DFT results

Formula & Space group & System & Functional & Remark & Result \\
\hline
ZnGaInO₄ & P2/m, #10 & lithium-fluorine pair (Li_Zn–F_O), Ga and Zn ordered in rows, charge +1, spin 1/2, on the O site with 3 In and 1 Zn at a mean 2.12 Å, about Cs symmetry, nucleus: O with 2 Ga at 1.91 to 2.09 Å and 2 Zn at 1.98 to 2.02 Å, 2.69 Å from the atom with the most spin, mean of 2 alike & r2SCAN on HSE06 geometries & in a test radical the isotropic part was over 25% off the all-electron value & a_iso(¹⁷O) -3.86 MHz; axial component of the ¹⁷O hyperfine tensor, (A∥ − A_iso)/2 -7.54 MHz \\
cuprite Cu₂O & - & tantalum-for-copper substitution (Ta_Cu), each chemical potential set to the energy per atom of the pure element & rev-vdW-DF2 with HSE06 band edges & not checked against measurements & defect formation energy at mid-gap 0.54 eV; stable charge state q at midgap E_F 0.00 e \\
H atom transfer from adsorbed CHC to the Si-terminated TaSi₂(101̄2) surface, leaving C2* & - & - & r2SCAN+rVV10//rev-vdW-DF2 & not checked against measurements & reaction energy at infinite separation of the adsorbed species 0.90 eV \\
gas-phase reaction TiF4(NH2Me) → TiF4 + MeNH2 & - & - & a collision-limit estimate on ωB97M(2)//PBE0-D3(BJ) & not checked against measurements & log10 k_∞ (s⁻¹), upper bound, 200 °C 7.9; log10 k_∞ (s⁻¹), upper bound, 300 °C 9.6; log10 k_∞ (s⁻¹), upper bound, 400 °C 10.8 \\
C & Fd-3m & In on C's site, with the pure elements as reservoirs & r2SCAN with HSE06 band edges & not converged with the cell's size; not checked against measurements & defect formation energy at mid-gap 14.43 eV; stable charge state q at midgap E_F -1 e \\
amorphous In-Ga-Zn oxide (In:Ga:Zn = 5:1:3) & - & Zn atom (bonded to 5 O at 1.98 to 2.17 Å), defect-free, quenched sample 2 & r2SCAN with semicore states & such values missed their lab check; a learned potential made the glass & C_Q(⁶⁷Zn) 19.8 MHz \\
bare molybdenum(110) & - & reaction MoCl5 → MoCl4* + Cl* at a full inhibitor layer of pentanenitrile (bound by BuCN → C5H8N* + ½ H2; 2.6 per nm²), less one molecule per cell,, lateral cell area: 1.54 nm² & r2SCAN+rVV10 & not checked against measurements & transition-state energy referenced to the reactants at infinite separation -5.97 eV; E_a from the adsorbed state 0.16 eV; ΔE_r for forming the adsorbed products from the non-interacting reactants -6.19 eV \\
gaseous WI & - & name: tungsten monoiodide & r2SCAN-D4//ωB97X-D3(BJ) & not checked against measurements; includes a large, rough spin-orbit shift & vertical ionization energy 7.67 eV; adiabatic ionisation potential (AIP) 7.63 eV \\